Computed values

DFT (PBEsol) gives Sc4Pd2AgIn in R-3m a near-Fermi-level density of states (DOS, window half-width ≈ 0.4 eV) of 0.825 states/eV per atom.